Formula  Case  Theory  Remark  Result
O-vacancy defect near the interface between Al2SiO5 and GaN(0001)  depth 3.3 Å in a-Al2SiO5 from interface 2 (N-face GaN (000-1) against Al2SiO5), site coordinated by 1 Al and 1 Si  HSE06  one site in one model; one charge is only metastable; a nearby site is lower; a lower state of another sort isn't counted; includes a wider rearrangement of the stack; a lower structure may be missing; this method missed its lab check  E_t − E_v (+2/+1), GaN 3.50 eV; trap level (+2/+1) below E_C of GaN -0.29 eV; ε(+2/+1) − E_VBM, a-Al2SiO5 4.40 eV; E_CBM(a-Al2SiO5) − ε(+2/+1) 1.32 eV
N-vacancy defect near the interface between HfO2 and GaN(0001)  4.1 Å into GaN from interface 1, Ga-polarity (0001) face of GaN touching HfO2, 4 bonds to Ga  TASK  one site in one model; the same calculation in HSE06 missed its lab check  E_t − E_v (+3/+1), GaN 0.05 eV; E_t − E_v (+1/-1), GaN 2.58 eV
an Al vacancy near the interface of pseudomorphic Al0.5Ga0.5N on GaN(0001)  3.5 Å into the Al0.5Ga0.5N from interface 2, the N face, (000-1), of GaN against Al0.5Ga0.5N, at a site bonded to 4 N  TASK  one site in one model; one charge is only metastable; a broken-symmetry spin state; the same calculation in HSE06 missed its lab check  E_t − E_v (+1/0), GaN -0.13 eV
interstitial H near the SiO2/GaN(1-100) interface  z = 2.9 Å into a-SiO2 (z = 0 at interface 2), nearest bonded atoms 1 O at q = +1 and 2 Ga at q = -1  r²SCAN  one site in one model; one charge is only metastable; its depth differs with its charge; the same calculation in HSE06 missed its lab check  E_t − E_v (+1/0), GaN 4.30 eV; E_t − E_v (+1/-1), GaN 3.00 eV
Si dangling bond with three N back-bonds plus an added O atom near the interface between Si3N4 and the polar faces of GaN  1.0 Å into amorphous Si3N4 from interface 2 (N face, (000-1), of GaN)  HSE06  one site in one model; a metastable level; a lower structure may be missing; the passivant also bonds to other atoms; its rebonding leaves an atom further out short of a bond; this method missed its lab check  E_t − E_v (+1/0), GaN 2.98 eV
S on N's site with added H near the interface of Al2O3 on GaN(0001)  Al2O3/GaN interface 1, gallium-polar (0001) orientation of the GaN, 4.1 Å into the GaN  HISS  one site in one model; its depth differs with its charge; the same calculation in HSE06 missed its lab check  E_t − E_v (+2/0), GaN 3.32 eV
Si on Ga's site with added H near the interface of pseudomorphic Al0.25Ga0.75N on GaN(0001)  4.2 Å into the Al0.25Ga0.75N from interface 1, the Ga face, (0001), of GaN against Al0.25Ga0.75N  TASK  one site in one model; one charge is only metastable; the passivant doesn't stay bonded at the defect; its depth differs with its charge; the same calculation in HSE06 missed its lab check  E_t − E_v (+2/+1), GaN 3.28 eV